DFT results

ZnO(10-10) with a ScNi₂Ga overlayer by r²SCAN with HSE06 band edges (remark: this method failed its lab check) → barrier height ΦBn -0.18 eV, barrier height ΦBp 2.68 eV
AgInS₂(110) grown on AlInP₂(100) [zincblende (110)], fit 3 by r²SCAN+rVV10 with HSE06 band edges (remark: this method missed its lab check) → Ev(AgInS₂) - Ev(AlInP₂) -0.28 eV, Ec(AgInS₂) - Ec(AlInP₂) -1.02 eV
KNb0.75Ta0.25O3/BaTi0.75Hf0.25O3 heterostructure grown on BaTi0.75Hf0.25O3(001) by a dielectric-dependent hybrid + spin-orbit coupling (remark: this method failed a lab check: barrier for electrons) → Ec(BaHf₀.₂₅Ti₀.₇₅O₃) - Ec(KTa₀.₂₅Nb₀.₇₅O₃) 0.445 eV
AlGaN₂(0001) with a NiSi overlayer by DFT (r2SCAN) → γ_int 1.50 J m-2
P6/mmm NbAu2(10-10) on Pnma GeSe(100) by r²SCAN+rVV10 → d_min (film–substrate) 2.56 angstrom, interface dipole potential -0.06 eV
Ni(111)/AlN(11−20) interface by r²SCAN+rVV10 → interfacial distance 1.95 angstrom
GaN(000-1) with a Nb₂AlC overlayer by r²SCAN with HSE06 band edges (remark: this method failed its lab check) → barrier height ΦBn 1.00 eV, barrier height ΦBp 2.15 eV
TiSi₂(001) [Fddd] grown on Fe₃Al₂Si₃(001) by r²SCAN+rVV10 (remark: this method failed a lab check: work of separation) → separation work 3.86 J m-2
SrGeO₃/Bi₀.₅La₀.₅AlO₃ heterostructure grown on SrGeO₃(001) by a dielectric-dependent hybrid + spin-orbit coupling (remark: this method failed a lab check: barrier for electrons) → Ec(La₀.₅Bi₀.₅AlO₃) - Ec(SrGeO₃) 2.084 eV
a-La₀.₇Al₀.₃O₁.₅/4H-SiC gate stack by DFT (r2SCAN) (remark: a learned potential made the glass) → dielectric film density 5.406 g/cm^3, ion-clamped dielectric constant of the insulator 3.782
F in place of O at the interface of Pt(110) on β-Ga2O3(100), 1.89×10¹⁴ per cm² by DFT (r2SCAN) (remark: the reference site may not be converged; a lone dopant may differ; an idealized interface; this method failed its lab check on Si and Ge) → segregation energy relative to bulk β-Ga₂O₃ -1.37 eV
Ga₂AsP(112) [zincblende (110)] grown on AlInP₂(112) [zincblende (110)], fit 2 by r²SCAN+rVV10 → separation work 1.92 J m-2, closest approach of atoms across the junction 2.36 angstrom, interface dipole energy 0.10 eV